As2 Au1 Na5 (No. 194) by HSE06 hybrid DFT => calculated band gap 0.8 eV
Ga1 Mn1 Zn1 (No. 194) by r²SCAN+rVV10 => net magnetization 0.0 Bohr magnetons per atom